Calculations on the (100) Sr3Cu2Ga7 surface (space group C2/m, no. 12) (thickness t = 13.7 Å) with optB88-vdW (remark: doubtful: it includes the strain energy of another functional's geometry) yield a surface energy of 0.85 J/m².
With DSH, we obtain for Zr substituting for V in Rb2VMnF6 (space group Fm-3m) (1 in 4) a calculated widest gap near the Fermi level of 3.695 eV, a net spin moment of the cell of 9 μB and a largest spin moment on one atom of 4.713 μB.